{"compound": "isolated Ru adatom on Co(0001) with 25% Mn in the top layer", "method": "RPBE", "remark": "functionals disagree on its spin; the added element's arrangement is assumed", "d_min(adatom–Co) at the lowest-energy adsorption site [Å]": 2.36, "elevation above the unadsorbed surface's outermost atom at the energetically lowest site [Å]": 1.44, "atoms-in-molecules (AIM) charge at the lowest-energy site [e]": -0.25, "unsigned Hirshfeld spin moment of the adatom in its ground-state adsorption site [μ_B]": 1.90}